DFT results

* Ru (0001), bare, reaction Hf(NEtMe)4 → C12H31HfN4* + H* (by C-H scission; Hf(NEtMe)4 = tetrakis(ethylmethylamido)hafnium) at a full inhibitor layer of butanal (bound by butanal → C4H7O* + ½ H2; 3.8 per nm²), less one molecule per cell,, 1.57 nm² supercell: optB88-vdW//r²SCAN+rVV10 (remark: not checked against measurements; the inhibitors move aside, over an unknown barrier) saddle-point energy relative to the isolated reactants -0.54 eV, activation energy from the adsorbed state 0.83 eV, transition-state energy difference between the inhibited and uninhibited surfaces (inhibited − uninhibited, each at its best site) 2.09 eV, energy of the adsorbed products relative to the separated reactants -1.47 eV
* W (110), bare, reaction Si(nBu)(OH)3 → C4H11O3Si* + H* (by C-H scission; Si(nBu)(OH)3 = butyltrihydroxysilane), 1.13 nm² supercell: rev-vdW-DF2//r²SCAN+rVV10 (remark: r2SCAN+rVV10 missed its lab check on barriers; crowded by its periodic images) saddle-point energy relative to the isolated reactants -1.00 eV
* a-SiO2 (4.1 OH/nm²), reaction O-H* + MoCl5 → O-MoCl4* + HCl at a full inhibitor layer of butanoic acid (bound by nPrCOOH + OH* → C4H7O2* + H2O; 3.4 per nm²), less one molecule per cell,, 1.45 nm² supercell: r²SCAN+rVV10 (remark: not checked against measurements; an unconfirmed saddle; one patch of a glass that a learned potential made; the slab has a lower form) saddle-point energy relative to the isolated reactants -0.24 eV, activation energy from the adsorbed state 0.95 eV, transition-state energy difference between the inhibited and uninhibited surfaces (inhibited − uninhibited, each at its best site) 0.18 eV
* non-crystalline Si3N4 with 4.3 surface NH2 and 4.3 surface NH per square nanometer, reaction N-[C6H12BO2]* + MoO2Cl2 → N-MoOCl2(O[C6H12BO2])* at a full inhibitor layer of pinacolborane (bound by HBpin + H* → BC6H12O2* + H2; 1.7 per nm²), less one molecule per cell,, 1.16 nm² supercell: rev-vdW-DF2//r²SCAN+rVV10 (remark: not checked against measurements; its edge-sharing tetrahedra may be unusually reactive; one patch of a glass that a learned potential made; the slab has a lower form) saddle-point energy relative to the isolated reactants 0.89 eV, activation energy from the adsorbed state 2.17 eV, energy of the adsorbed products relative to the separated reactants -0.93 eV
* pristine TiN(100), reaction Mo(PhEt)2 → C16H19Mo* + H* (by C-H scission, on the surface's metal atoms; Mo(PhEt)2 = bis(ethylbenzene)molybdenum), 1.16 nm² supercell: RPBE//r²SCAN+rVV10 (remark: r2SCAN+rVV10 missed its lab check on barriers; a structure isn't fully relaxed; crowded by its periodic images) saddle-point energy relative to the isolated reactants 2.39 eV
* a-HfO2 (6.7 OH/nm²), reaction [C4H9S]* + Hf(NMe2)4 → NMe2* + [C4H9S]Hf(NMe2)3 (Hf(NMe2)4 = tetrakis(dimethylamido)hafnium) at a full inhibitor layer of butanethiol (bound by BuSH + OH* → C4H9S* + H2O; 3.3 per nm²), 1.19 nm² supercell: r²SCAN+rVV10 (remark: not checked against measurements; from a constrained structure, not a true saddle; one patch of a glass that a learned potential made) saddle-point energy relative to the isolated reactants 0.02 eV, activation energy from the adsorbed state 0.88 eV
* a-Al2O3 (7.2 OH/nm²), reaction [C2H5O]* + Hf(NMe2)4 → NMe2* + [C2H5O]Hf(NMe2)3 (Hf(NMe2)4 = tetrakis(dimethylamido)hafnium) at a full inhibitor layer of ethanol (bound by EtOH + OH* → C2H5O* + H2O; 5.4 per nm²), 1.11 nm² supercell: ωB97M-V//r²SCAN+rVV10 (remark: not checked against measurements; from a constrained structure, not a true saddle; one patch of a glass that a learned potential made; the products lie above the transition state; the slab has a lower form) saddle-point energy relative to the isolated reactants 0.03 eV
* hydroxylated (-111) surface of monoclinic ZrO2, bearing 4.5 bridging OH groups per square nanometre, reaction O-Zr(C5H5)(NMe2)2* + O3 → O-Zr(NMe2)2(C5H5O3)* (oxidant's insertion; following O-H* + ZrCp(NMe2)3 → O-Zr(C5H5)(NMe2)2* + HNMe2; the grafted Zr is bonded to two O of the surface), 1.33 nm² surface cell: rev-vdW-DF2//r²SCAN+rVV10 (remark: not checked against measurements; a higher saddle may lie on the way; one determinant describes ozone poorly) energy of the transition state above the separated reactants -0.02 eV, reverse reaction barrier 0.93 eV
* Cu (111), bare, reaction [C6H5S]* + Ru(tmm)(CO)3 → [C6H5S]Ru(tmm)(CO)2* + CO (Ru(tmm)(CO)3 = tricarbonyl(trimethylenemethane)ruthenium) at a full inhibitor layer of benzenethiol (bound by PhSH → C6H5S* + ½ H2; 5.4 per nm²), 1.48 nm² supercell: optB88-vdW//r²SCAN+rVV10 (remark: not checked against measurements; from a constrained structure, not a true saddle) saddle-point energy relative to the isolated reactants 9.23 eV, activation energy from the adsorbed state 9.78 eV
* Mo (110), bare, reaction MoOCl4 → MoCl4* + O* at a full inhibitor layer of acetylacetone (enol) (bound by Hacac → C5H7O2* + ½ H2; 3.3 per nm²), 1.54 nm² supercell: optB88-vdW//r²SCAN+rVV10 (remark: not checked against measurements; from a constrained structure, not a true saddle; the inhibitors move aside, over an unknown barrier) saddle-point energy relative to the isolated reactants -0.45 eV, transition-state energy difference between the inhibited and uninhibited surfaces (inhibited − uninhibited, each at its best site) 5.15 eV